Formula	Symmetry	System	Method	Remark	Result	experiment
PdPb4 intermetallic	Ccce, orthorhombic	-	LDA	doubtful	electronic DOS in a window of about ±0.2 eV centered on the Fermi energy 0.390 states/eV per atom	-
C5H11NO2	P2_1/c, monoclinic	2 GPa	LDA	-	theoretical electronic band gap 5.76 eV	-
In2Al2SeS3	C2/m, monoclinic	C2/m-type order, 60% pairs of dissimilar atoms	LDA	doubtful: it includes the strain energy of another functional's geometry	energy per atom referenced to the Cm-ordered phase with 40% unlike pairs -12.93 meV atom⁻¹	-
Au7Ag2In2 intermetallic	C2/m, monoclinic	uniaxial strain ε = -0.5% along [001]	PBEsol	-	cell volume per atom 18.7 A^3/atom	-
MnRh5 intermetallic	Cmmm, orthorhombic	-	LAK	doubtful	magnetic moment 0.29 μB per atom	-
titanium digermanide	I4/mmm, tetragonal	cell parameters taken from WGe2	HSE06	-	theoretical electronic band gap 0.00 eV	unstrained TiGe2 (Fddd): band gap = 0 eV (metallic, no gap)
C2Br4	P2_1/c, monoclinic	2 GPa	HSE06+D3	-	length of lattice vector a 5.447 Å; length of lattice vector b 7.989 Å; lattice parameter c 7.534 Å; theoretical density 3.968 g/cc; mean NN distance 1.687 Å; mean first-shell distance ⟨R⟩ for the Br site 1.863 Å	-
In2Ga2Te3S	Cmmm, orthorhombic	-	r²SCAN	-	theoretical density 5.548 g/cc; mean NN distance 2.729 Å; length of lattice vector a 6.627 Å; length of lattice vector b 12.00 Å; lattice parameter c 11.80 Å	-
MgLuCu2 intermetallic	P4/mmm, tetragonal	-	MACE-MPA-0 (machine-learned potential)	-	polycrystalline shear modulus in the Voigt-Reuss-Hill approximation 36.22 GPa; isotropic Young's modulus in the Voigt–Reuss–Hill (VRH) scheme 91.12 GPa; energy difference ΔE with respect to the Fm-3m phase 40.03 meV atom⁻¹; isotropic Poisson ratio (VRH) 0.258; longitudinal sound speed in the polycrystalline material 3.834 km s⁻¹; transverse elastic wave velocity in the polycrystal 2.190 km s⁻¹	-
Ti3S5Te	P31m, trigonal	-	vdW-DF-cx	-	formation energy from the elements -1.41 eV per atom	-
magnesium manganese zinc nitride (MgMnZn2N)	P4/mmm, tetragonal	-	MACE-MPA-0 (machine-learned potential)	not the ground state	B_0 83 GPa	-
VRuFeIn intermetallic	F-43m, cubic	cell parameters taken from TaRuFeIn	r²SCAN	doubtful	mean carrier speed at the Fermi energy 2.892 10⁵ m/s; spin polarization near the Fermi level -19.87 %; largest atomic spin magnetic moment 2.704 μ_B; isotropic Poisson ratio (VRH) 0.401	-